First-principles data

- self-diffusion along the symmetrical Σ9 (221)[1-10] tilt boundary in face-centered cubic silver: DFT-r2SCAN (remark: this method missed its lab check; may depend on the cell's width) Ag self-interstitial migration energy along [11-4] 0.37 eV